First-principles data

Crystal & Space group & Method & Result \\
\hline
beta-gallium oxyhydroxide & - & Boltzmann equation in r²SCAN & wave-like tunneling fraction of the lattice thermal conductivity at 300 K calculated with r2SCAN 1.79 %; ratio of κ$_L$ in the most conductive direction to that in the least conductive at 300 K (Boltzmann transport, r²SCAN) 1.74; lattice thermal conductivity along the least conductive direction at 300 K (BTE, r2SCAN) 9.84 W/m-K; mean phonon Γ/ω (r2SCAN, 300 K) 1.7 %; r2SCAN BTE lattice thermal conductivity at 300 K, averaged over x, y and z 12.47 W/m-K \\
CuHg$_2$InSe$_4$ & Cm, no. 8 & Boltzmann equation in r²SCAN & wave-like tunneling fraction of the lattice thermal conductivity at 300 K calculated with r2SCAN 13.76 %; mean phonon Γ/ω (r2SCAN, 300 K) 6.3 % \\
calcium metagermanate & C2/c, no. 15 & Boltzmann equation in r²SCAN & wave-like tunneling fraction of the lattice thermal conductivity at 300 K calculated with r2SCAN 10.1 %; ratio of κ$_L$ in the most conductive direction to that in the least conductive at 300 K (Boltzmann transport, r²SCAN) 1.72; lattice thermal conductivity along the least conductive direction at 300 K (BTE, r2SCAN) 3.74 W/m-K; mean phonon Γ/ω (r2SCAN, 300 K) 1.8 %; r2SCAN BTE lattice thermal conductivity at 300 K, averaged over x, y and z 4.92 W/m-K \\
Cu$_2$ZnSnTe$_2$Se$_2$ & C2, no. 5 & Boltzmann equation in r²SCAN & wave-like tunneling fraction of the lattice thermal conductivity at 300 K calculated with r2SCAN 1.55 %; mean phonon Γ/ω (r2SCAN, 300 K) 1.9 % \\
Li$_8$TiO$_6$ & P6$_3$cm, no. 185 & Boltzmann equation in r²SCAN & wave-like tunneling fraction of the lattice thermal conductivity at 300 K calculated with r2SCAN 12.9 %; ratio of κ$_L$ in the most conductive direction to that in the least conductive at 300 K (Boltzmann transport, r²SCAN) 1.01; lattice thermal conductivity along the least conductive direction at 300 K (BTE, r2SCAN) 6.25 W/m-K; mean phonon Γ/ω (r2SCAN, 300 K) 2.8 %; r2SCAN BTE lattice thermal conductivity at 300 K, averaged over x, y and z 6.28 W/m-K \\
RaAl(BO$_3$)F$_2$ & P-62c, no. 190 & Boltzmann equation in r²SCAN & wave-like tunneling fraction of the lattice thermal conductivity at 300 K calculated with r2SCAN 5.72 %; ratio of κ$_L$ in the most conductive direction to that in the least conductive at 300 K (Boltzmann transport, r²SCAN) 1.32; lattice thermal conductivity along the least conductive direction at 300 K (BTE, r2SCAN) 2.67 W/m-K; mean phonon Γ/ω (r2SCAN, 300 K) 2.6 %; r2SCAN BTE lattice thermal conductivity at 300 K, averaged over x, y and z 3.23 W/m-K \\
scheelite-type CaZnF$_4$ & - & Boltzmann equation in r²SCAN & wave-like tunneling fraction of the lattice thermal conductivity at 300 K calculated with r2SCAN 28.58 %; ratio of κ$_L$ in the most conductive direction to that in the least conductive at 300 K (Boltzmann transport, r²SCAN) 1.37; lattice thermal conductivity along the least conductive direction at 300 K (BTE, r2SCAN) 1.71 W/m-K; mean phonon Γ/ω (r2SCAN, 300 K) 6.3 %; r2SCAN BTE lattice thermal conductivity at 300 K, averaged over x, y and z 2.13 W/m-K \\
orthorhombic zinc silicon nitride & - & Boltzmann equation in r²SCAN & wave-like tunneling fraction of the lattice thermal conductivity at 300 K calculated with r2SCAN 0.41 %; ratio of κ$_L$ in the most conductive direction to that in the least conductive at 300 K (Boltzmann transport, r²SCAN) 1.19; lattice thermal conductivity along the least conductive direction at 300 K (BTE, r2SCAN) 50.73 W/m-K; mean phonon Γ/ω (r2SCAN, 300 K) 0.8 %; r2SCAN BTE lattice thermal conductivity at 300 K, averaged over x, y and z 54.38 W/m-K \\
SrB$_2$S$_4$ & P2$_1$/c, no. 14 & Boltzmann equation in r²SCAN & wave-like tunneling fraction of the lattice thermal conductivity at 300 K calculated with r2SCAN 12.65 %; ratio of κ$_L$ in the most conductive direction to that in the least conductive at 300 K (Boltzmann transport, r²SCAN) 2.02; lattice thermal conductivity along the least conductive direction at 300 K (BTE, r2SCAN) 1.43 W/m-K; mean phonon Γ/ω (r2SCAN, 300 K) 1.7 %; r2SCAN BTE lattice thermal conductivity at 300 K, averaged over x, y and z 2.12 W/m-K \\
AgMg$_2$GaTe$_4$ & I-42m, no. 121 & Boltzmann equation in r²SCAN & wave-like tunneling fraction of the lattice thermal conductivity at 300 K calculated with r2SCAN 2.69 %; ratio of κ$_L$ in the most conductive direction to that in the least conductive at 300 K (Boltzmann transport, r²SCAN) 1.01; lattice thermal conductivity along the least conductive direction at 300 K (BTE, r2SCAN) 2.73 W/m-K; mean phonon Γ/ω (r2SCAN, 300 K) 1.5 %; r2SCAN BTE lattice thermal conductivity at 300 K, averaged over x, y and z 2.74 W/m-K \\
TlLuO$_3$ & P6$_3$cm, no. 185 & Boltzmann equation in r²SCAN & wave-like tunneling fraction of the lattice thermal conductivity at 300 K calculated with r2SCAN 11.47 %; ratio of κ$_L$ in the most conductive direction to that in the least conductive at 300 K (Boltzmann transport, r²SCAN) 1.53; lattice thermal conductivity along the least conductive direction at 300 K (BTE, r2SCAN) 3.84 W/m-K; mean phonon Γ/ω (r2SCAN, 300 K) 3.2 %; r2SCAN BTE lattice thermal conductivity at 300 K, averaged over x, y and z 4.51 W/m-K \\
SrBe3O4 & P-62c & Boltzmann equation in r²SCAN & wave-like tunneling fraction of the lattice thermal conductivity at 300 K calculated with r2SCAN 5.13 %; ratio of κ$_L$ in the most conductive direction to that in the least conductive at 300 K (Boltzmann transport, r²SCAN) 1.05; lattice thermal conductivity along the least conductive direction at 300 K (BTE, r2SCAN) 9.04 W/m-K; mean phonon Γ/ω (r2SCAN, 300 K) 1.8 %; r2SCAN BTE lattice thermal conductivity at 300 K, averaged over x, y and z 9.31 W/m-K \\
Y$_4$Al$_4$O$_{11}$ & P1, no. 1 & Boltzmann equation in r²SCAN & wave-like tunneling fraction of the lattice thermal conductivity at 300 K calculated with r2SCAN 7.30 %; ratio of κ$_L$ in the most conductive direction to that in the least conductive at 300 K (Boltzmann transport, r²SCAN) 1.41; lattice thermal conductivity along the least conductive direction at 300 K (BTE, r2SCAN) 7.39 W/m-K; mean phonon Γ/ω (r2SCAN, 300 K) 1.7 %; r2SCAN BTE lattice thermal conductivity at 300 K, averaged over x, y and z 9.09 W/m-K \\
Cu2CdGeTeS3 & Cm & Boltzmann equation in r²SCAN & wave-like tunneling fraction of the lattice thermal conductivity at 300 K calculated with r2SCAN 2.56 %; ratio of κ$_L$ in the most conductive direction to that in the least conductive at 300 K (Boltzmann transport, r²SCAN) 1.22; lattice thermal conductivity along the least conductive direction at 300 K (BTE, r2SCAN) 3.22 W/m-K; mean phonon Γ/ω (r2SCAN, 300 K) 2.9 %; r2SCAN BTE lattice thermal conductivity at 300 K, averaged over x, y and z 3.59 W/m-K \\
ordered CuInTe$_{0.5}$S$_{1.5}$ & C2, no. 5 & Boltzmann equation in r²SCAN & wave-like tunneling fraction of the lattice thermal conductivity at 300 K calculated with r2SCAN 1.51 %; ratio of κ$_L$ in the most conductive direction to that in the least conductive at 300 K (Boltzmann transport, r²SCAN) 1.11; lattice thermal conductivity along the least conductive direction at 300 K (BTE, r2SCAN) 5.93 W/m-K; mean phonon Γ/ω (r2SCAN, 300 K) 2.5 %; r2SCAN BTE lattice thermal conductivity at 300 K, averaged over x, y and z 6.26 W/m-K \\
Cs2PdC2 & P-3m1 & Boltzmann equation in r²SCAN & wave-like tunneling fraction of the lattice thermal conductivity at 300 K calculated with r2SCAN 3.44 %; ratio of κ$_L$ in the most conductive direction to that in the least conductive at 300 K (Boltzmann transport, r²SCAN) 10.22; mean phonon Γ/ω (r2SCAN, 300 K) 3.7 %; r2SCAN BTE lattice thermal conductivity at 300 K, averaged over x, y and z 4.67 W/m-K \\